Simulation summary

* bare Cu(111), reaction C4H11O3Si* + H2O → Si(nBu)(OH)3 + OH* at a full inhibitor layer of butyltrihydroxysilane (bound by Si(nBu)(OH)3 → SiC4H11O3* + ½ H2; 5.4 per nm²), 1.48 nm² cell, gas at 10 Pa: transition-state theory on rev-vdW-DF2//r2SCAN+rVV10 (remark: r2SCAN+rVV10 missed its lab check on layers' densities and losses; a higher saddle may lie on the way; a lower path may exist) base-10 logarithm of the per-site net rate in s⁻¹ at 150 °C, assuming no competing reactions -6.3, base-10 logarithm of the per-site net rate in s⁻¹ at 250 °C, assuming no competing reactions -3.5, base-10 logarithm of the per-site net rate in s⁻¹ at 350 °C, assuming no competing reactions -2.5, base-10 logarithm of the per-site net rate in s⁻¹ at 450 °C, assuming no competing reactions -2.0